## Mo$_2$W$_2$S$_5$Te$_3$ (P3m1)
HSE06 results
remark: doubtful: it includes the strain energy of another functional's geometry
heat of formation: -0.60 eV per atom

## Fr3HF2 (P-3m1)
PET-MAD-S 1.6+D3(BJ) (machine-learned potential) results
heat of formation: -1.87 eV per atom

## Ti$_2$PdNiSi$_4$ (Pm)
LDA results
remark: doubtful: it includes the strain energy of another functional's geometry
heat of formation: -0.52 eV per atom

## Ga4P3Bi (I-42m)
SOGGA11 results
heat of formation: -0.19 eV per atom

## Ca3V2O6 (R-3c)
r2SCAN results
heat of formation: -2.98 eV per atom

## Cr$_2$S$_2$ClI (Pmm2)
r2SCAN+rVV10 results
heat of formation: -1.15 eV per atom

## C$_7$H$_5$N$_3$S$_6$ (P$\bar{1}$)
rVV10 results
heat of formation: 0.16 eV per atom

## Mg4ZrTiO8 (P-1)
PBEsol results
heat of formation: -2.95 eV per atom

## Ti4CrMoPt2 (P4/mmm)
AM05 results
remark: doubtful: it includes the strain energy of another functional's geometry
heat of formation: -0.56 eV per atom

## Mo3ReS6Te2 (Imm2)
N12 results
remark: doubtful: it includes the strain energy of another functional's geometry
heat of formation: -0.60 eV per atom

## Zr$_4$WN$_5$ (R$\bar{3}$m)
r2SCAN results
heat of formation: -1.56 eV per atom

## Hf$_2$WTiO$_8$ (C222)
LDA results
remark: doubtful: it includes the strain energy of another functional's geometry
heat of formation: -3.38 eV per atom

## SbSe2 (P-3m1)
HSE06+D3(BJ) results
remark: doubtful: it includes the strain energy of another functional's geometry
heat of formation: -0.14 eV per atom

## Ta$_2$Co$_2$SiGe (Pm)
RPA@r2SCAN results
heat of formation: -0.08 eV per atom

## HgB$_2$C$_8$N$_8$ (P$\bar{3}$m1)
PBEsol+D3(BJ) results
remark: doubtful: it includes the strain energy of another functional's geometry
heat of formation: 0.43 eV per atom

## Ti$_3$GeO (Pm$\bar{3}$m)
r2SCAN results
heat of formation: -1.33 eV per atom

## Sn$_3$Cd$_3$Se$_5$Te (P4mm)
r2SCAN results
heat of formation: -0.48 eV per atom

## CsRbPdC2 (P3m1)
r2SCAN+rVV10 results
heat of formation: -0.06 eV per atom

## AlB2-type titanium diboride (P6/mmm)
r2SCAN results
heat of formation: -1.11 eV per atom
experiment: formation enthalpy = -77.4 kcal/mol (298 K, oxygen bomb calorimetry)

## antiperovskite Cu4N (Pm-3m)
TM results
heat of formation: 0.31 eV per atom

## In$_2$Si$_4$O$_{11}$ (P$\bar{1}$)
rev-vdW-DF2 results
heat of formation: -2.37 eV per atom

## Cs$_2$Sn$_2$STe$_2$ (C2/m)
HSE06 results
heat of formation: -0.70 eV per atom

## anatase titania (I4$_1$/amd)
MACE-MPA-0 (machine-learned potential) results
heat of formation: -3.21 eV per atom
experiment: formation enthalpy = -939.7 kJ/mol (anatase, 298 K)

## YHI$_2$ (P6$_3$/mmc)
rev-vdW-DF2 results
heat of formation: -1.48 eV per atom

## La$_4$Zn$_3$ (R$\bar{3}$)
r2SCAN results
heat of formation: -0.24 eV per atom

## CaIrIn (Pnma)
MACE-MPA-0 (machine-learned potential) results
heat of formation: -0.45 eV per atom

## Fe8Al2Si (C2/m), spins ferromagnetic
rMS-RPBEl results
remark: doubtful: it includes the strain energy of another functional's geometry
heat of formation: -0.18 eV per atom

## Mo$_2$Ag$_2$CoAl$_3$ (P4mm)
r2SCAN results
heat of formation: 0.09 eV per atom

## RuBi$_2$ (C2/m)
SCAN results
heat of formation: 0.18 eV per atom

## SrSnSe$_2$ (Pmc2$_1$)
PBEsol results
heat of formation: -1.25 eV per atom

## C$_2$H$_4$N$_2$Te$_2$ (P2$_1$/c)
rVV10 results
heat of formation: 0.25 eV per atom

## Ga$_5$Al$_2$Sb$_7$ (I$\bar{4}$m2)
r2SCAN results
heat of formation: -0.24 eV per atom